Simulation summary

SiO2 (amorphous, OH surface density 4.1/nm²), etch step (*O)Si(OH)3 + H3PO4(g) → *OH + Si(OH)3(OPO(OH)2)(g) (H3PO4 breaking the last Si-O back bond; once the site has reacted with 2 H2O), at the silicon atom originally bound to oxygen at 1.61, 1.61, 1.63 and 1.65 Å, with the 1.63 Å bond being cleaved, 1.45 nm² slab model / HSE06-D3(BJ)//r²SCAN+rVV10 with a CCSD(T) cluster correction (remark: r2SCAN+rVV10 missed its lab check on barriers; a higher saddle may lie on the way; one patch of a glass that a learned potential made; one site of one small amorphous model; the surface is metastable, as it has a lower form) / activation energy from the adsorbed state 2.01 eV / E(TS) − E(separated reactants) 0.46 eV / reverse barrier from the adsorbed products 1.21 eV / overall Ea (max. rise from any state to a later one, incl. desorption) 2.02 eV
gas-phase reaction TiCl3(NEtMe) → TiCl3(NHMe) + C2H4 / transition-state theory on PBE0-D3(BJ) (remark: not checked against measurements) / decadic logarithm of k∞ in s⁻¹ at a temperature of 200 °C -18.9 / decadic logarithm of k∞ in s⁻¹ at a temperature of 300 °C -13.2 / decadic logarithm of k∞ in s⁻¹ at a temperature of 400 °C -9.1
α-quartz GeO2, interstitial Ru atom / DFT-HSE06 (remark: a lower state may be missing; less sure for a partly filled d or f shell; the host's gap may be too narrow; this method missed its lab check) / E(3+/2+) - E_VBM 2.15 eV / E_CBM - E(3+/2+) 3.70 eV
bare (111) face of copper, reaction Hf(NMe2)4 → Hf(NMe2)3* + NMe2* (Hf(NMe2)4 = tetrakis(dimethylamido)hafnium) at a full inhibitor layer of butanethiol (bound by BuSH → C4H9S* + ½ H2; 6.1 per nm²), in-plane cell area 1.48 nm², pressure of the gas 10 Pa / transition-state theory on optB88-vdW//r²SCAN+rVV10 (remark: not checked against measurements; a surface atom is drawn up, over an unknown barrier; from a constrained structure, not a true saddle; its electronic state is in doubt; with estimated vibrations) / common logarithm of the forward reaction rate coefficient (per second, from the adsorbed state) at 250 °C -25.8
P substituting for Cu at the coincidence interface of Al-terminated θ-CuAl2(001) with TiN(001), area per solute 0.72 nm², supercell with 1:4 surface cells, rotation angle 0°, in-plane strains in TiN of 0.3% and 0.3% / DFT-r2SCAN (remark: not checked against measurements; an idealized interface, with no sites tried inside the TiN) / substitutional-solute segregation energy to the CuAl2 fracture surface from bulk CuAl2 (negative for favorable segregation) -1.19 eV
an O vacancy in amorphous Ga-Zn oxide (Ga:Zn = 5:1), 174-atom sample no. 7 / DFT-HSE06 (remark: a learned potential made the glass; not checked against measurements; the RPA puts such levels lower in energy) / trap depth below EC of the (+2/0) level, with the energetically preferred site taken for each charge 0.37 eV
otherwise Cl-covered Ge(001)-2×1, reaction H* + H* → H2(g) (recombinative desorption) at the two atoms of one dimer (Ge-H and Sn-H), 2.56 nm² cell / HSE06-D3(BJ)//r²SCAN+rVV10 (remark: not checked against measurements; the surface rearranged as it relaxed) / overall reaction energy, products separated 0.97 eV / reaction energy to the adsorbed products, before desorption 0.80 eV / energy needed to release the adsorbed product into the gas phase 0.17 eV
Ca-Ta co-doped h-BN-like GaN (25% Ca, 12.5% Ta of cation sites), constrained to be planar, relaxed lattice parameters and positions (zero stress), one Ga30Ca12Ta6N48 SQS, no configurational averaging / r²SCAN+rVV10 (remark: not checked against measurements) / lattice constant a 3.549 Å / c lattice parameter 4.586 Å